DFT results

* CoCp(CO)2 adsorbed on β-Si3N4(0001) with 6.0 OH and 6.0 NH per nm², coverage 0.67 per nm², intact: r²SCAN+rVV10 (remark: the surface is metastable, as it has a lower form) closest-contact distance between adsorbate Co and surface H atoms not bonded to each other 2.46 Å, largest Δr(Co–C) upon adsorption 0.031 Å, maximum adsorption-induced C–C bond length change 0.015 Å
* CoCp(CO)2 adsorbed on amorphous SiO2 with 4.1 Si-CH3 per nm², coverage 0.69 per nm², intact: r²SCAN+rVV10 (remark: one small patch, and a learned potential made the glass) closest-contact distance between adsorbate Co and surface H atoms not bonded to each other 2.85 Å, largest Δr(Co–C) upon adsorption 0.054 Å, maximum adsorption-induced C–C bond length change -0.033 Å
* CoCp(CO)2 adsorbed on Si(100)-(2×1), with one NH2 and one H on each dimer, and every NH2 on the same side of the row, coverage 0.85 per nm², intact: r²SCAN+rVV10 closest-contact distance between adsorbate Co and surface H atoms not bonded to each other 2.93 Å, largest Δr(Co–C) upon adsorption 0.047 Å, maximum adsorption-induced C–C bond length change -0.035 Å